Computed values

strontium-doped tetragonal HfO₂ (space group P42/nmc) with Sr on 3.12% of its cation sites and compensating vacancies on 1.56% of its O sites (clamped to the polar phase's (111) plane at -3% biaxial strain, in its own lowest orientation, one quasi-random Hf31SrO63 cell) was studied in PBEsol (remark: the same calculation in r2SCAN+rVV10 missed its lab check; the tetragonal cell is distorted, and is tetragonal only on average), where its energy difference from the polar Pca2_1 film, E − E_film(Pca2_1) equals -4.2 meV per formula unit.
Within LDA, HfO₂ in space group Pca2₁ (No. 29) (clamped to the polar phase's (011) plane at 0% biaxial strain, in its own lowest orientation) (remark: not checked against measurements) is found to have an energy difference from the polar Pca2_1 film, E − E_film(Pca2_1) of 0.0 meV per formula unit.
scandium-doped tetragonal Hf₀.₅Zr₀.₅O₂ (space group P42/nmc) with Sc on 6.25% of its cation sites and compensating vacancies on 1.56% of its O sites (clamped to the polar phase's (111) plane at -2% biaxial strain, in its own lowest orientation, one quasi-random Hf15Zr15Sc2O63 cell) was studied in HSE06 on r2SCAN+rVV10 geometries (remark: the same calculation in r2SCAN+rVV10 missed its lab check; the tetragonal cell is distorted, and is tetragonal only on average), where its energy difference from the polar Pca2_1 film, E − E_film(Pca2_1) equals 9.2 meV per formula unit.
ZrO₂ with the monoclinic P21/c structure and 6.25% cationic substitution by Ti (clamped to the polar phase's (001) plane at -2% biaxial strain, in its own lowest orientation, one quasi-random Zr30Ti2O64 cell) was studied in LDA (remark: not checked against measurements), where its energy difference from the polar Pca2_1 film, E − E_film(Pca2_1) equals -33.7 meV per formula unit.
antipolar orthorhombic (Pbca) ZrO2 with Ge on 6.25% of the cation sites (clamped to the polar phase's (111) plane at +1% biaxial strain, in its own lowest orientation, one quasi-random Zr30Ge2O64 cell) was studied in HSE06 on r2SCAN+rVV10 geometries (remark: not checked against measurements), where its energy difference from the polar Pca2_1 film, E − E_film(Pca2_1) equals 45.6 meV per formula unit.
Within HSE06 on r2SCAN+rVV10 geometries, Ba-doped polar orthorhombic ZrO₂ (Pca2₁) with Ba on 3.12% of cation sites and charge-compensating vacancies on 1.56% of O sites (clamped to the polar phase's (001) plane at +1% biaxial strain, in its own lowest orientation, one quasi-random Zr31BaO63 cell) (remark: not checked against measurements) is found to have an energy difference from the polar Pca2_1 film, E − E_film(Pca2_1) of -5.5 meV per formula unit.
Y-doped polar orthorhombic ZrO₂ (Pca2₁) with Y on 6.25% of cation sites and charge-compensating vacancies on 1.56% of O sites (clamped to the polar phase's (111) plane at +2% biaxial strain, in its own lowest orientation, one quasi-random Zr30Y2O63 cell) was studied in HSE06 on r2SCAN+rVV10 geometries (remark: not checked against measurements), where its energy difference from the polar Pca2_1 film, E − E_film(Pca2_1) equals 0.0 meV per formula unit.
germanium-doped Hf₀.₅Zr₀.₅O₂, antipolar orthorhombic phase (Pbca), dopant concentration 6.25% of cation sites (clamped to the polar phase's (001) plane at 0% biaxial strain, in its own lowest orientation, one quasi-random Hf15Zr15Ge2O64 cell) was studied in LDA (remark: not checked against measurements), where its energy difference from the polar Pca2_1 film, E − E_film(Pca2_1) equals 6.8 meV per formula unit.
Within r2SCAN+rVV10, t-ZrO₂ (P42/nmc) (clamped to the polar phase's (001) plane at +2% biaxial strain, in its own lowest orientation) (remark: this method missed its lab check; the tetragonal cell is distorted, and is tetragonal only on average) is found to have an energy difference from the polar Pca2_1 film, E − E_film(Pca2_1) of -13.9 meV per formula unit.
Within r2SCAN, polar orthorhombic Hf₀.₅Zr₀.₅O₂ (space group 29) with a cation-site Ce fraction of 6.25% (clamped to the polar phase's (001) plane at 0% biaxial strain, in its own lowest orientation, one quasi-random Hf15Zr15Ce2O64 cell) (remark: not checked against measurements) is found to have an energy difference from the polar Pca2_1 film, E − E_film(Pca2_1) of 0.0 meV per formula unit.
Within PBEsol, antipolar orthorhombic (Pbca) ZrO2 with Mg on 3.12% of the cation sites and compensating vacancies on 1.56% of the O sites (clamped to the polar phase's (111) plane at -3% biaxial strain, in its own lowest orientation, one quasi-random Zr31MgO63 cell) (remark: not checked against measurements) is found to have an energy difference from the polar Pca2_1 film, E − E_film(Pca2_1) of -17.9 meV per formula unit.
the antipolar Pbca phase of HfO₂ with uncompensated oxygen vacancies at 3.12% of the oxygen sites (clamped to the polar phase's (111) plane at -2% biaxial strain, in its own lowest orientation, Hf32O62 cell) was studied in r2SCAN+rVV10 (remark: not checked against measurements), where its energy difference from the polar Pca2_1 film, E − E_film(Pca2_1) equals -26.6 meV per formula unit.
antipolar orthorhombic (Pbca) HfO2 with Ce on 6.25% of the cation sites (clamped to the polar phase's (001) plane at -1% biaxial strain, in its own lowest orientation, one quasi-random Hf30Ce2O64 cell) was studied in PBEsol (remark: not checked against measurements), where its energy difference from the polar Pca2_1 film, E − E_film(Pca2_1) equals -17.1 meV per formula unit.
Within PBEsol, the antipolar Pbca phase of HfO₂ with uncompensated oxygen vacancies at 1.56% of the oxygen sites (clamped to the polar phase's (001) plane at -2% biaxial strain, in its own lowest orientation, Hf32O63 cell) (remark: not checked against measurements) is found to have an energy difference from the polar Pca2_1 film, E − E_film(Pca2_1) of -45.3 meV per formula unit.
Gd-doped polar orthorhombic ZrO₂ (Pca2₁) with Gd on 6.25% of cation sites and charge-compensating vacancies on 1.56% of O sites (clamped to the polar phase's (001) plane at 0% biaxial strain, in its own lowest orientation, one quasi-random Zr30Gd2O63 cell) was studied in PBEsol (remark: not checked against measurements), where its energy difference from the polar Pca2_1 film, E − E_film(Pca2_1) equals 0.0 meV per formula unit.
tetragonal Hf₀.₅Zr₀.₅O₂:Ti (P42/nmc, Ti at 6.25% of cations) (clamped to the polar phase's (111) plane at -3% biaxial strain, in its own lowest orientation, one quasi-random Hf15Zr15Ti2O64 cell) was studied in PBEsol (remark: the same calculation in r2SCAN+rVV10 missed its lab check; the tetragonal cell is distorted, and is tetragonal only on average), where its energy difference from the polar Pca2_1 film, E − E_film(Pca2_1) equals -36.4 meV per formula unit.
tetragonal (P42/nmc) Hf0.5Zr0.5O2 with La on 6.25% of the cation sites and compensating vacancies on 1.56% of the O sites (clamped to the polar phase's (001) plane at -1% biaxial strain, in its own lowest orientation, one quasi-random Hf15Zr15La2O63 cell) was studied in r2SCAN+rVV10 (remark: this method missed its lab check), where its energy difference from the polar Pca2_1 film, E − E_film(Pca2_1) equals 22.4 meV per formula unit.
Within LDA, magnesium-doped tetragonal Hf₀.₅Zr₀.₅O₂ (space group P42/nmc) with Mg on 3.12% of its cation sites and compensating vacancies on 1.56% of its O sites (clamped to the polar phase's (111) plane at +3% biaxial strain, in its own lowest orientation, one quasi-random Zr16Hf15MgO63 cell) (remark: the same calculation in r2SCAN+rVV10 missed its lab check; the tetragonal cell is distorted, and is tetragonal only on average) is found to have an energy difference from the polar Pca2_1 film, E − E_film(Pca2_1) of -10.5 meV per formula unit.
Within PBEsol, vacancy-compensated Sc-doped ZrO₂ in the antipolar Pbca structure, 6.25% Sc on cation sites, 1.56% V_O on O sites (clamped to the polar phase's (111) plane at +3% biaxial strain, in its own lowest orientation, one quasi-random Zr30Sc2O63 cell) (remark: not checked against measurements; the polar phase is strongly distorted) is found to have an energy difference from the polar Pca2_1 film, E − E_film(Pca2_1) of 7.3 meV per formula unit.
Within HSE06 on r2SCAN+rVV10 geometries, monoclinic P21/c Hf₀.₅Zr₀.₅O₂ with 6.25% cation-site Gd doping and 1.56% of O sites vacant for charge compensation (clamped to the polar phase's (001) plane at +3% biaxial strain, in its own lowest orientation, one quasi-random Hf15Zr15Gd2O63 cell) (remark: not checked against measurements) is found to have an energy difference from the polar Pca2_1 film, E − E_film(Pca2_1) of -113.3 meV per formula unit.
Within r2SCAN+rVV10, monoclinic P21/c HfO₂ with 3.12% cation-site Ca doping and 1.56% of O sites vacant for charge compensation (clamped to the polar phase's (111) plane at 0% biaxial strain, in its own lowest orientation, one quasi-random Hf31CaO63 cell) (remark: not checked against measurements; the monoclinic phase is strongly distorted) is found to have an energy difference from the polar Pca2_1 film, E − E_film(Pca2_1) of 48.2 meV per formula unit.
Within r2SCAN+rVV10, Ba-doped orthorhombic Pbcn HfO₂ with 3.12% of cation sites doped and charge-compensating O vacancies on 1.56% of O sites (clamped to the polar phase's (111) plane at +3% biaxial strain, in its own lowest orientation, one quasi-random Hf31BaO63 cell) (remark: not checked against measurements) is found to have an energy difference from the polar Pca2_1 film, E − E_film(Pca2_1) of 27.7 meV per formula unit.
Within r2SCAN+rVV10, aluminum-doped tetragonal ZrO₂ (space group P42/nmc) with Al on 6.25% of its cation sites and compensating vacancies on 1.56% of its O sites (clamped to the polar phase's (111) plane at 0% biaxial strain, in its own lowest orientation, one quasi-random Zr30Al2O63 cell) (remark: this method missed its lab check) is found to have an energy difference from the polar Pca2_1 film, E − E_film(Pca2_1) of 0.5 meV per formula unit.
monoclinic P21/c ZrO₂ with 3.12% cation-site Sr doping and 1.56% of O sites vacant for charge compensation (clamped to the polar phase's (001) plane at +1% biaxial strain, in its own lowest orientation, one quasi-random Zr31SrO63 cell) was studied in r2SCAN+rVV10 (remark: not checked against measurements), where its energy difference from the polar Pca2_1 film, E − E_film(Pca2_1) equals -22.5 meV per formula unit.
Within HSE06 on r2SCAN+rVV10 geometries, tetragonal (P42/nmc) HfO2 with Si on 6.25% of the cation sites (clamped to the polar phase's (001) plane at 0% biaxial strain, in its own lowest orientation, one quasi-random Hf30Si2O64 cell) (remark: the same calculation in r2SCAN+rVV10 missed its lab check; the tetragonal cell is distorted, and is tetragonal only on average) is found to have an energy difference from the polar Pca2_1 film, E − E_film(Pca2_1) of -17.5 meV per formula unit.
Within PBEsol, vacancy-compensated Mg-doped HfO₂ in the antipolar Pbca structure, 3.12% Mg on cation sites, 1.56% V_O on O sites (clamped to the polar phase's (111) plane at 0% biaxial strain, in its own lowest orientation, one quasi-random Hf31MgO63 cell) (remark: not checked against measurements) is found to have an energy difference from the polar Pca2_1 film, E − E_film(Pca2_1) of -12.4 meV per formula unit.
vacancy-compensated Al-doped HfO₂ in the antipolar Pbca structure, 6.25% Al on cation sites, 1.56% V_O on O sites (clamped to the polar phase's (111) plane at -1% biaxial strain, in its own lowest orientation, one quasi-random Hf30Al2O63 cell) was studied in HSE06 on r2SCAN+rVV10 geometries (remark: not checked against measurements), where its energy difference from the polar Pca2_1 film, E − E_film(Pca2_1) equals 4.8 meV per formula unit.
Within r2SCAN+rVV10, Ca-doped polar orthorhombic Hf₀.₅Zr₀.₅O₂ (Pca2₁) with Ca on 3.12% of cation sites and charge-compensating vacancies on 1.56% of O sites (clamped to the polar phase's (111) plane at +2% biaxial strain, in its own lowest orientation, one quasi-random Zr16Hf15CaO63 cell) (remark: not checked against measurements) is found to have an energy difference from the polar Pca2_1 film, E − E_film(Pca2_1) of 0.0 meV per formula unit.
aluminum-doped tetragonal Hf₀.₅Zr₀.₅O₂ (space group P42/nmc) with Al on 6.25% of its cation sites and compensating vacancies on 1.56% of its O sites (clamped to the polar phase's (001) plane at -3% biaxial strain, in its own lowest orientation, one quasi-random Hf15Zr15Al2O63 cell) was studied in LDA (remark: the same calculation in r2SCAN+rVV10 missed its lab check; the tetragonal cell is distorted, and is tetragonal only on average), where its energy difference from the polar Pca2_1 film, E − E_film(Pca2_1) equals -28.3 meV per formula unit.
monoclinic P21/c Hf₀.₅Zr₀.₅O₂ with 6.25% cation-site Ga doping and 1.56% of O sites vacant for charge compensation (clamped to the polar phase's (001) plane at +2% biaxial strain, in its own lowest orientation, one quasi-random Hf15Zr15Ga2O63 cell) was studied in HSE06 on r2SCAN+rVV10 geometries (remark: not checked against measurements), where its energy difference from the polar Pca2_1 film, E − E_film(Pca2_1) equals -88.7 meV per formula unit.
Within PBEsol, polar orthorhombic (Pca21) Hf0.5Zr0.5O2 with Y on 6.25% of the cation sites and compensating vacancies on 1.56% of the O sites (clamped to the polar phase's (111) plane at -2% biaxial strain, in its own lowest orientation, one quasi-random Hf15Zr15Y2O63 cell) (remark: not checked against measurements) is found to have an energy difference from the polar Pca2_1 film, E − E_film(Pca2_1) of -0.6 meV per formula unit.
Within HSE06 on r2SCAN+rVV10 geometries, (Y, Ta)-codoped t-ZrO₂ (P42/nmc) with dopants on 6.25% and 6.25% of cation sites, respectively (clamped to the polar phase's (001) plane at -2% biaxial strain, in its own lowest orientation, one quasi-random Zr28Y2Ta2O64 cell) (remark: the same calculation in r2SCAN+rVV10 missed its lab check) is found to have an energy difference from the polar Pca2_1 film, E − E_film(Pca2_1) of 11.1 meV per formula unit.